Calculated properties

Crystal, Space group, Case, Theory, Remark, Result
Ga3BN3As, P3m1, -, SCAN+rVV10, -, volume 12.0 Å³/atom
VGeAs, I4mm, -, HSEsol, without LO-TO splitting, highest zone-center phonon 282 cm-1
HfZr2SeS5, Cm, -, r2SCAN+D3(BJ), -, density 4.786 g/cm³; mean distance to the nearest neighbour 2.558 Å; lattice constant a 6.368 Å; lattice constant b 11.03 Å; lattice constant c 5.932 Å; β of the conventional cell 90.09 °
In5AlAs6, Pmm2, -, r2SCAN, without LO-TO splitting, highest zone-center phonon 340 cm-1
MnRu2Al, R-3m, -, PBEsol, -, magnetic moment 0.00 μB/atom
CoNiB2, Pmn2_1, -, PBEsol, -, volume 7.7 Å³/atom
CsNaLiAs, R3m, -, r2SCAN, doubtful, hole mass (harmonic mean over directions) 0.701 m_e
Be4SeTe3, P-4m2, at 2 GPa, r2SCAN, without LO-TO splitting, highest zone-center phonon 568 cm-1
Cu2ZnSiSSe3, Cm, +0.8% biaxial strain in the (001) plane, r2SCAN, -, lowest optical phonon at the zone centre (negative if imaginary) 68.31 cm⁻¹
LuPtGe3, I4mm, -, r2SCAN, -, "density of states within about 0.2 eV of the Fermi level 0.272 states/eV per atom; Drude plasma energy (mean over directions) 4.947 eV; Drude plasma energy (in the basal plane) 5.667 eV; Drude plasma energy (along c) 3.034 eV; resistivity times mean free path, ρλ (mean over directions) 18.00 10⁻¹⁶ Ω m²; resistivity times mean free path, ρλ (in the basal plane) 14.23 10⁻¹⁶ Ω m²"
In5Ga2Sb5As2, R3m, at 3 GPa, SevenNet-0 (machine-learned potential), -, volume 30.6 Å³/atom
NaScBi2O6, R3, -, PBEsol, doubtful, static dielectric constant 22.3
BaPdZn2In, Imm2, at 2 GPa, PET-MAD-S 1.6 (machine-learned potential), without LO-TO splitting, highest zone-center phonon 185 cm-1
AuAg2Sn, C2/m, -, HSE06, -, volume 19.0 Å³/atom
BaAg2SnS2Se2, C2, -2% biaxial strain in the (001) plane, PBEsol, without LO-TO splitting, highest zone-center phonon 333 cm-1
MgVO3, Cmcm, "-3% uniaxial strain along [001], other dimensions held", HSE06, -, magnetic moment 0.20 μB/atom